| crystal | symmetry | system | functional | result |
|---|---|---|---|---|
| CsK2MnO4 | I-42m | - | RS-DDH | largest local spin magnetic moment μ_spin 1.795 Bohr magnetons |
| HfSn2 | Cmcm | +4.5% shear strain between [001] and [010] | PBEsol | reflectance at 589 nm 58.63 %; n at 589 nm 4.025; optical extinction coefficient at a wavelength of 589 nm 3.697; n at 193 nm 0.886; optical extinction coefficient at a wavelength of 193 nm 2.818 |